DFT results

1. AgCrGeS4 (space group Pm): r2SCAN magnetic moment per atom 0.00 Bohr magnetons per atom